DFT results

- H/Ru(10$\bar{1}$0) with 26.2 H atoms nm⁻² adsorbed on the originally clean surface, surface unit cell of 0.92 nm²: r2SCAN+rVV10 (remark: from a provisional projection; r2SCAN+rVV10's magnetism here may be an artefact) initial mean ICOHP of intact Ru–Ru backbonds, surface Ru later bonded to 2 added H -1.56 eV, final-state average ICOHP of the unbroken back bonds to Ru of surface Ru atoms having 2 added H neighbors -1.48 eV